We ran B3LYP-D4/C-PCM with no outer waters on the uncharged aqueous species [Ni(C5H7O2)(OH)(H2O)3] (octahedral, triplet, ligand bound by 2 carbonyl O; ligand, in any protonation state: acetylacetonate) and found that its shortest bond length from Ni to the ligand's carbonyl O is 2.012 Å, its longest bond length from Ni to the ligand's carbonyl O is 2.023 Å, its nickel–hydroxide bond length is 2.015 angstrom, its shortest Ni–OH2 bond length is 2.143 angstrom and its d_max(Ni–OH2) is 2.213 angstrom.